First-principles data

## ethyl mercaptan adsorbed on a bare GaN(10-10) surface, coverage 1.01 per nm², reacted: split into C2H5S (on Ga) and H (on N), 1 S-H bond opened
r²SCAN+rVV10 results
remark: not checked against measurements; other products may be lower
energy change on reactive adsorption of the gas-phase molecule (negative if exothermic): -2.85 eV

## α-cristobalite SiO2(101) with 4.9 single silanols per nm², etch step (*O)3Hf(OH) + HCl(g) → (*O)3HfCl + H2O(g) (HCl replacing OH; Hf in place of the reacting Si atom), 1.63 nm² cell
r²SCAN+rVV10 results
remark: a lower adsorbed state, with the proton already passed, may exist
ΔZPE for reactant adsorption: 0.04 eV

## HfCl4 adsorbed on the hydroxylated α-Al2O3 (0001) surface (15.3 bridging OH nm⁻²), coverage 0.73 per nm², intact
r²SCAN+rVV10 results
shortest adsorbate–surface Hf–O distance: 2.20 Å
d_min(H···Cl) for O-H···Cl hydrogen bonds donated by the surface: 2.19 Å
maximum change in Hf–Cl bond length upon adsorption: 0.243 Å

## amorphous In-Ga-Zn oxide (In:Ga:Zn = 3:1:2), O atom (bonded to 1 In, 1 Ga and 2 Zn; 3.45 Å from the defect) at interstitial H (charge -1; as a hydroxyl; nearest metals Zn at 2.4 Å, Zn at 2.4 Å, Zn at 2.6 Å, In at 2.6 Å and In at 2.7 Å)
LAK on r²SCAN geometries results
remark: such values missed their lab check; a learned potential made the glass; it may ionize in a larger cell; metals trap two of the electrons, and in HSE06 such forms are almost never as stable as charge +1
¹⁷O quadrupolar coupling constant C_Q: 2.00 MHz

## the reaction TiF4(g) + 5/2 [AlI3]2(g) + 7/2 H2(g) → TiAl(s) + 4 AlFI2(g) + 7 HI(g)
ωB97M-V with measured sublimation enthalpies and rev-vdW-DF2's formation energy of the solid results
remark: this method missed its lab check
reaction enthalpy ΔH at T = 298 K: 8.17 eV

## gas-phase reaction Hf(CH3O)3Cp + SiH3NHSiH3 → Hf(N(SiH3)2)(CH3O)3 + CpH, second reactant: a molecular model of an imide bridge; surface modeled: silicon nitride
ωB97M-V//ωB97X-D3(BJ) results
Eckart tunnelling factor κ at 100 °C for the highest TS: 3
Eckart tunnelling factor κ at 200 °C for the highest TS: 1.9
Eckart tunnelling factor κ at 300 °C for the highest TS: 1.5
Eckart tunnelling factor κ at 400 °C for the highest TS: 1.4

## one Ga atom inserted into an a-C:H network containing 36% hydrogen, charge 0, mean over cells
DD-PBE0 on r²SCAN geometries results
remark: not checked against measurements; the glass is a bond-switching model; charge or spin leaves the guest in some cells; a lower path may be missing
ΔE‡ for 10 Å migration from the lowest-energy site: 2.67 eV

## the gas-phase reaction Zr(OMe)3(OtBu) → Zr(OMe)3 + OtBu
PBE0-D3(BJ) results
Zr-O bond length to the leaving ligand in the reactant: 1.923 Å
total Wiberg-Mayer bond order to the leaving ligand: 0.96
relaxed force constant of the cleaved bond, before cleavage: 374 N/m
net Bader charge on the leaving group in the reactant: -0.66 e
electronic dissociation energy to unrelaxed fragments: 504 kJ/mol